According to r2SCAN+rVV10//rev-vdW-DF2, Ta(N(CH₃)₂)(NH)* dissociation to Ta(NH)* + N(CH₃)₂* on ε-TaN(101̄1) (N-terminated) (remark: this method puts whole depositions too far uphill) has a reaction energy with each species adsorbed separately of 0.23 eV.
At the optB88-vdW//rev-vdW-DF2 level, the dissociation of adsorbed CH₂NH₂ into adsorbed CH₂NH and H on the Al/Rh-terminated RhAl(110) surface (remark: not checked against measurements) shows a reaction energy with each species adsorbed separately of -0.04 eV.
At the rev-vdW-DF2 level, the elementary step Ru(CH₃)F₄* + H* → RuF₄* + CH₄* on Ru(0001) (remark: this method puts whole depositions too far uphill) shows a reaction energy with each species adsorbed separately of 0.10 eV.
According to ωB97M-V//r2SCAN+rVV10, the reaction B2H6 → B2H6* (in which its B-H bond parts) on amorphous Al2O3 with 7.2 OH per nm² (1.11 nm² cell) (remark: not checked against measurements; one patch of a glass that a learned potential made; other bonds change too; the slab has a lower form) has a reaction energy to the adsorbed products, relative to the separated reactants of -0.94 eV.